First-principles data

aqueous [Fe(C6H15NO3)(H2O)5]³⁺, octahedral, sextet, ligand bound by 1 alcohol O, protonated at alcohol O ×2 and amine N; ligand, in any protonation state: triethanolamine by ωB97M-V/SMD//B3LYP-D4 with no outer waters → Wiberg bond order from Fe to the ligand's alcohol O 0.73, lowest Fe–O(H2O) WBI 0.16, largest Fe–water Wiberg bond order 0.25